formula, system, theory, remark, result
a-InGaZnO4 model prepared by cooling at 270 K/ps, "8 O atoms (those within 4 Å of the defect) at an O vacancy (charge +2; the missing O was bonded to 2 In and 1 Ga; nearest metals Ga at 1.9 Å, In at 2.4 Å, In at 2.6 Å, Ga at 3.5 Å and Ga at 3.5 Å)", r2SCAN meta-GGA, "not checked against measurements; a learned potential made the glass; without the cell's charged background, about 0.2 eV higher per unit of positive charge", mean initial-state O 1s binding-energy shift (relative to the same atoms without the defect) 0.41 eV
amorphous Ga2O3, "11 O atoms (those within 4 Å of the defect) at an O vacancy (charge +2; the missing O was bonded to 3 Ga; nearest metals Ga at 2.2 Å, Ga at 2.3 Å, Ga at 2.7 Å, Ga at 3.3 Å and Ga at 3.8 Å)", r2SCAN meta-GGA, "not checked against measurements; a learned potential made the glass; without the cell's charged background, about 0.2 eV higher per unit of positive charge", mean initial-state O 1s binding-energy shift (relative to the same atoms without the defect) 0.46 eV
amorphous In-Ga-Zn oxide (In:Ga:Zn = 1:1:2), "12 O atoms (those within 4 Å of the defect) at an O vacancy holding one H (charge +1; as H on metal; the missing O was bonded to 1 In, 1 Ga and 1 Zn; nearest metals Ga at 1.6 Å, In at 2.1 Å, Zn at 2.4 Å, Zn at 3.2 Å and Zn at 3.3 Å)", r2SCAN meta-GGA, "not checked against measurements; a learned potential made the glass; without the cell's charged background, about 0.2 eV higher per unit of positive charge", mean initial-state O 1s binding-energy shift (relative to the same atoms without the defect) 0.21 eV
amorphous-phase In2O3, "17 non-hydroxyl O atoms (those within 4 Å of the defect) at an O vacancy holding two H (charge +2; as one H on metal and a hydroxyl; the missing O was bonded to 4 In; nearest metals In at 2.0 Å, In at 2.3 Å, In at 2.4 Å, In at 3.0 Å and In at 3.7 Å)", r2SCAN meta-GGA, "not checked against measurements; a learned potential made the glass; without the cell's charged background, about 0.2 eV higher per unit of positive charge", mean initial-state O 1s binding-energy shift (relative to the same atoms without the defect) 0.06 eV
amorphous InGaZnO_x (In/Ga/Zn molar ratio 4/1/1), "13 O atoms (those within 4 Å of the defect) at an O vacancy (charge +2; the missing O was bonded to 3 In and 1 Zn; nearest metals In at 2.3 Å, In at 2.4 Å, In at 2.4 Å, Zn at 2.7 Å and Ga at 3.6 Å)", r2SCAN meta-GGA, "not checked against measurements; a learned potential made the glass; includes a lasting rearrangement of the glass; without the cell's charged background, about 0.2 eV higher per unit of positive charge", mean initial-state O 1s binding-energy shift (relative to the same atoms without the defect) 0.14 eV
amorphous InGaZnO_x (In/Ga/Zn molar ratio 1/2/1), "12 non-hydroxyl O atoms (those within 4 Å of the defect) at interstitial H (charge -1; as a hydroxyl; nearest metals In at 2.6 Å, Ga at 2.6 Å, In at 2.6 Å, Ga at 2.9 Å and Ga at 3.3 Å)", r2SCAN meta-GGA, "not checked against measurements; a learned potential made the glass; metals trap two of the electrons, and in HSE06 such forms are almost never as stable as charge +1; includes a lasting rearrangement of the glass; without the cell's charged background, about 0.2 eV higher per unit of positive charge", mean initial-state O 1s binding-energy shift (relative to the same atoms without the defect) -0.06 eV
In-Ga-O in the amorphous phase (In:Ga at. ratio 1:2), "17 O atoms (those within 4 Å of the defect) at an O vacancy holding two H (charge 0; as two H on metals; the missing O was bonded to 1 In and 2 Ga; nearest metals Ga at 1.9 Å, In at 2.4 Å, In at 3.1 Å, Ga at 3.3 Å and Ga at 3.4 Å)", r2SCAN meta-GGA, not checked against measurements; a learned potential made the glass; includes a lasting rearrangement of the glass, mean initial-state O 1s binding-energy shift (relative to the same atoms without the defect) -0.10 eV
amorphous InGaZnO_x (In/Ga/Zn molar ratio 1/3/6), "13 O atoms (those within 4 Å of the defect) at an O vacancy (charge 0; the missing O was bonded to 1 In and 2 Zn; nearest metals Zn at 1.6 Å, Zn at 1.7 Å, In at 1.9 Å, Zn at 3.0 Å and Zn at 3.0 Å)", r2SCAN meta-GGA, not checked against measurements; a learned potential made the glass, mean initial-state O 1s binding-energy shift (relative to the same atoms without the defect) 0.03 eV
amorphous Al2O3 on the (001) surface of SnO, model's 61 O atoms bonded to three Al in the amorphous Al2O3 in a stack, PBEsol on HSE06+D3(BJ) geometries, atoms' shifts narrowly missed their lab check; one small model of the interface; includes this model's interface dipole, mean initial-state O 1s binding-energy shift (relative to the mean line inside the SnO) -0.50 eV; lowest initial-state O 1s binding-energy shift (relative to the mean line inside the SnO) -1.45 eV; highest initial-state O 1s binding-energy shift (relative to the mean line inside the SnO) 0.40 eV
amorphous InGaZnO_x (In/Ga/Zn molar ratio 1/1/4), "12 O atoms (those within 4 Å of the defect) at an O vacancy (charge +2; the missing O was bonded to 1 In and 3 Zn; nearest metals In at 2.0 Å, Zn at 2.4 Å, Zn at 2.4 Å, Zn at 2.5 Å and Zn at 3.1 Å)", r2SCAN meta-GGA, "not checked against measurements; a learned potential made the glass; without the cell's charged background, about 0.2 eV higher per unit of positive charge", mean initial-state O 1s binding-energy shift (relative to the same atoms without the defect) 0.29 eV
amorphous InGaZnO_x (In/Ga/Zn molar ratio 2/1/1), "11 non-hydroxyl O atoms (those within 4 Å of the defect) at interstitial H (charge -1; as a hydroxyl; nearest metals Ga at 2.3 Å, Zn at 2.5 Å, In at 2.7 Å, In at 2.8 Å and Zn at 2.8 Å)", r2SCAN meta-GGA, "not checked against measurements; a learned potential made the glass; it may ionize in a larger cell; metals trap two of the electrons, and in HSE06 such forms are almost never as stable as charge +1; includes a lasting rearrangement of the glass; without the cell's charged background, about 0.2 eV higher per unit of positive charge", mean initial-state O 1s binding-energy shift (relative to the same atoms without the defect) 0.09 eV
amorphous InGaZnO_x (In/Ga/Zn molar ratio 1/4/1), "14 non-hydroxyl O atoms (those within 4 Å of the defect) at interstitial H (charge +1; as a hydroxyl; nearest metals Ga at 2.5 Å, Zn at 2.5 Å, In at 3.0 Å, Ga at 3.4 Å and In at 3.4 Å)", r2SCAN meta-GGA, "not checked against measurements; a learned potential made the glass; without the cell's charged background, about 0.2 eV higher per unit of positive charge", mean initial-state O 1s binding-energy shift (relative to the same atoms without the defect) 0.10 eV
amorphous InGaZnO_x (In/Ga/Zn molar ratio 3/1/1), "11 O atoms (those within 4 Å of the defect) at interstitial H (charge -1; as H on metal; nearest metals In at 1.8 Å, Ga at 1.9 Å, In at 2.8 Å, In at 3.0 Å and In at 3.2 Å)", r2SCAN meta-GGA, "not checked against measurements; a learned potential made the glass; usually not the lowest form at this charge; without the cell's charged background, about 0.2 eV higher per unit of positive charge", mean initial-state O 1s binding-energy shift (relative to the same atoms without the defect) -0.16 eV
amorphous In-Ga oxide (In:Ga = 1:1), "13 non-hydroxyl O atoms (those within 4 Å of the defect) at interstitial H (charge +1; as a hydroxyl; nearest metals Ga at 2.4 Å, Ga at 2.5 Å, In at 2.5 Å, In at 2.6 Å and Ga at 3.1 Å)", r2SCAN meta-GGA, "not checked against measurements; a learned potential made the glass; without the cell's charged background, about 0.2 eV higher per unit of positive charge", mean initial-state O 1s binding-energy shift (relative to the same atoms without the defect) 0.14 eV
amorphous InGaZnO_x (In/Ga/Zn molar ratio 2/3/1), "102 O atoms, quenched structure 1, no defects", r2SCAN meta-GGA, not checked against measurements; a learned potential made the glass, "mean initial-state O 1s binding-energy shift (of the 5 bonded to 2 Ga and 1 Zn, relative to the mean of all) -0.18 eV; mean initial-state O 1s binding-energy shift (of the 10 bonded to 3 Ga, relative to the mean of all) 0.52 eV; mean initial-state O 1s binding-energy shift (of the 12 bonded to 2 In and 1 Ga, relative to the mean of all) -0.20 eV; mean initial-state O 1s binding-energy shift (of the 4 bonded to 2 In and 2 Ga, relative to the mean of all) 0.47 eV; mean initial-state O 1s binding-energy shift (of the 5 bonded to 2 In, 1 Ga and 1 Zn, relative to the mean of all) 0.02 eV; mean initial-state O 1s binding-energy shift (of the 5 bonded to 3 In, relative to the mean of all) -0.51 eV"
TaN(001)/amorphous HfO2/TaN(001) with an excess of 4.8 O atoms nm⁻², model's 3 O atoms bonded to three Hf and one Ta in the amorphous HfO2 in a stack, PBEsol on r²SCAN geometries, "atoms' shifts narrowly missed their lab check; one small model of the interface; the stack has a lower, rebuilt form; the shift's zero is unsure by a few tenths of an eV", mean initial-state O 1s binding-energy shift (relative to the mean line 3 to 5.5 Å from the metal in the amorphous HfO2) 0.08 eV; lowest initial-state O 1s binding-energy shift (relative to the mean line 3 to 5.5 Å from the metal in the amorphous HfO2) -0.09 eV; highest initial-state O 1s binding-energy shift (relative to the mean line 3 to 5.5 Å from the metal in the amorphous HfO2) 0.27 eV
In-Zn-O in the amorphous phase (In:Zn at. ratio 2:1), "13 O atoms (those within 4 Å of the defect) at an O vacancy (charge 0; the missing O was bonded to 3 In; nearest metals In at 1.4 Å, In at 2.1 Å, In at 2.4 Å, In at 3.3 Å and In at 3.3 Å)", r2SCAN meta-GGA, not checked against measurements; a learned potential made the glass, mean initial-state O 1s binding-energy shift (relative to the same atoms without the defect) 0.03 eV
a-Al2O3/a-InGaZn4O7 stack, model's 2 O atoms bonded to three Zn and one Al in the amorphous InGaZn4O7 in a stack, PBEsol on HSE06 geometries, atoms' shifts narrowly missed their lab check; one small model of the interface, mean initial-state O 1s binding-energy shift (relative to the mean line inside the amorphous InGaZn4O7) -0.01 eV; lowest initial-state O 1s binding-energy shift (relative to the mean line inside the amorphous InGaZn4O7) -0.15 eV; highest initial-state O 1s binding-energy shift (relative to the mean line inside the amorphous InGaZn4O7) 0.14 eV
amorphous InGaZnO_x (In/Ga/Zn molar ratio 1/3/2), "15 non-hydroxyl O atoms (those within 4 Å of the defect) at interstitial H (charge -1; as a hydroxyl; nearest metals Zn at 2.4 Å, In at 2.7 Å, In at 2.8 Å, Ga at 2.8 Å and Ga at 3.0 Å)", r2SCAN meta-GGA, "not checked against measurements; a learned potential made the glass; it may ionize in a larger cell; metals trap two of the electrons, and in HSE06 such forms are almost never as stable as charge +1; without the cell's charged background, about 0.2 eV higher per unit of positive charge", mean initial-state O 1s binding-energy shift (relative to the same atoms without the defect) -0.06 eV
monoclinic HfO2(001) between TaC(001) electrodes, model's 3 O atoms bonded to two Hf in the monoclinic HfO2(001) in a stack, PBEsol on r²SCAN geometries, atoms' shifts narrowly missed their lab check; one small model of the interface; the shift's zero is unsure by a few tenths of an eV, mean initial-state O 1s binding-energy shift (relative to the mean line 3 to 5.5 Å from the metal in the monoclinic HfO2(001)) -0.67 eV; lowest initial-state O 1s binding-energy shift (relative to the mean line 3 to 5.5 Å from the metal in the monoclinic HfO2(001)) -0.76 eV; highest initial-state O 1s binding-energy shift (relative to the mean line 3 to 5.5 Å from the metal in the monoclinic HfO2(001)) -0.56 eV
amorphous InGaZnO_x (In/Ga/Zn molar ratio 3/1/2), "12 O atoms (those within 4 Å of the defect) at an O vacancy holding one H (charge +1; as H on metal; the missing O was bonded to 2 In, 1 Ga and 1 Zn; nearest metals Zn at 1.8 Å, In at 2.0 Å, In at 2.1 Å, Ga at 2.8 Å and Ga at 3.5 Å)", r2SCAN meta-GGA, "not checked against measurements; a learned potential made the glass; without the cell's charged background, about 0.2 eV higher per unit of positive charge", mean initial-state O 1s binding-energy shift (relative to the same atoms without the defect) -0.04 eV
amorphous InGaZnO_x (In/Ga/Zn molar ratio 4/2/3), "13 non-hydroxyl O atoms (those within 4 Å of the defect) at interstitial H (charge -1; as a hydroxyl; nearest metals In at 2.3 Å, Zn at 2.5 Å, In at 2.6 Å, Zn at 2.8 Å and In at 2.9 Å)", r2SCAN meta-GGA, "not checked against measurements; a learned potential made the glass; metals trap two of the electrons, and in HSE06 such forms are almost never as stable as charge +1; includes a lasting rearrangement of the glass; without the cell's charged background, about 0.2 eV higher per unit of positive charge", mean initial-state O 1s binding-energy shift (relative to the same atoms without the defect) 0.07 eV
a-La2O3/a-SiO2 stack, model's 2 O atoms bonded to five La in the amorphous La2O3 in a stack, PBEsol on HSE06 geometries, atoms' shifts narrowly missed their lab check; one small model of the interface, mean initial-state O 1s binding-energy shift (relative to the mean line inside the amorphous La2O3) -0.02 eV; lowest initial-state O 1s binding-energy shift (relative to the mean line inside the amorphous La2O3) -0.22 eV; highest initial-state O 1s binding-energy shift (relative to the mean line inside the amorphous La2O3) 0.18 eV
amorphous In-Ga-Zn oxide (In:Ga:Zn = 10:1:1), "13 O atoms (those within 4 Å of the defect) at an O vacancy holding one H (charge +1; as H on metal; the missing O was bonded to 2 In and 1 Ga; nearest metals Ga at 2.0 Å, In at 2.4 Å, In at 2.7 Å, In at 3.1 Å and In at 3.3 Å)", r2SCAN meta-GGA, "not checked against measurements; a learned potential made the glass; without the cell's charged background, about 0.2 eV higher per unit of positive charge", mean initial-state O 1s binding-energy shift (relative to the same atoms without the defect) 0.18 eV
a-SiO2/a-InGaZnO4 stack, model's 7 O atoms bonded to two Ga and one In in the amorphous InGaZnO4 in a stack, PBEsol on HSE06 geometries, atoms' shifts narrowly missed their lab check; one small model of the interface, mean initial-state O 1s binding-energy shift (relative to the mean line inside the amorphous InGaZnO4) -0.03 eV; lowest initial-state O 1s binding-energy shift (relative to the mean line inside the amorphous InGaZnO4) -0.42 eV; highest initial-state O 1s binding-energy shift (relative to the mean line inside the amorphous InGaZnO4) 0.39 eV
amorphous InGaZnO_x (In/Ga/Zn molar ratio 5/1/6), "12 non-hydroxyl O atoms (those within 4 Å of the defect) at interstitial H (charge +1; as a hydroxyl; nearest metals Zn at 2.6 Å, Ga at 2.7 Å, Zn at 2.8 Å, Zn at 2.8 Å and In at 2.9 Å)", r2SCAN meta-GGA, "not checked against measurements; a learned potential made the glass; without the cell's charged background, about 0.2 eV higher per unit of positive charge", mean initial-state O 1s binding-energy shift (relative to the same atoms without the defect) 0.13 eV
Hf0.5Zr0.5O2/SiO2/Si(001), "model's 3 O atoms bonded to one Hf, one Si and one Zr in the amorphous SiO2 on the channel's upper face in a stack", PBEsol on HSE06 geometries, atoms' shifts narrowly missed their lab check; one small model of the interface, mean initial-state O 1s binding-energy shift (relative to the mean line inside the amorphous SiO2 on the channel's upper face) 0.06 eV; lowest initial-state O 1s binding-energy shift (relative to the mean line inside the amorphous SiO2 on the channel's upper face) -0.09 eV; highest initial-state O 1s binding-energy shift (relative to the mean line inside the amorphous SiO2 on the channel's upper face) 0.28 eV
In-Ga-O in the amorphous phase (In:Ga at. ratio 3:1), "14 O atoms (those within 4 Å of the defect) at an O vacancy holding two H (charge 0; as two H on metals; the missing O was bonded to 1 In and 2 Ga; nearest metals Ga at 1.9 Å, Ga at 2.0 Å, In at 2.3 Å, In at 3.2 Å and Ga at 3.2 Å)", r2SCAN meta-GGA, not checked against measurements; a learned potential made the glass, mean initial-state O 1s binding-energy shift (relative to the same atoms without the defect) 0.03 eV
amorphous In-Ga-Zn oxide (In:Ga:Zn = 2:1:3), "13 O atoms (those within 4 Å of the defect) at an O vacancy holding one H (charge +1; as H on metal; the missing O was bonded to 1 In, 2 Ga and 1 Zn; nearest metals Ga at 1.8 Å, Zn at 2.0 Å, Ga at 2.3 Å, In at 2.6 Å and In at 3.3 Å)", r2SCAN meta-GGA, "not checked against measurements; a learned potential made the glass; without the cell's charged background, about 0.2 eV higher per unit of positive charge", mean initial-state O 1s binding-energy shift (relative to the same atoms without the defect) 0.01 eV
GeO2/Ge(110), model's 70 O atoms bonded to two Ge in the amorphous GeO2 in a stack, PBEsol on HSE06 geometries, atoms' shifts narrowly missed their lab check; one small model of the interface, mean initial-state O 1s binding-energy shift (relative to the mean line inside the amorphous GeO2) 0.01 eV; lowest initial-state O 1s binding-energy shift (relative to the mean line inside the amorphous GeO2) -0.24 eV; highest initial-state O 1s binding-energy shift (relative to the mean line inside the amorphous GeO2) 0.33 eV
Al2O3/InP(001) stack (In-terminated substrate), model's 8 O atoms bonded to two In and one Al in the amorphous Al2O3 in a stack, PBEsol on HSE06 geometries, atoms' shifts narrowly missed their lab check; one small model of the interface, mean initial-state O 1s binding-energy shift (relative to the mean line inside the amorphous Al2O3) 0.30 eV; lowest initial-state O 1s binding-energy shift (relative to the mean line inside the amorphous Al2O3) -0.30 eV; highest initial-state O 1s binding-energy shift (relative to the mean line inside the amorphous Al2O3) 0.84 eV
Ga-Zn-O in the amorphous phase (Ga:Zn at. ratio 1:5), "10 O atoms (those within 4 Å of the defect) at an O vacancy (charge 0; the missing O was bonded to 1 Ga and 3 Zn; nearest metals Zn at 1.3 Å, Zn at 1.6 Å, Zn at 1.8 Å, Ga at 2.3 Å and Zn at 3.3 Å)", r2SCAN meta-GGA, not checked against measurements; a learned potential made the glass, mean initial-state O 1s binding-energy shift (relative to the same atoms without the defect) 0.00 eV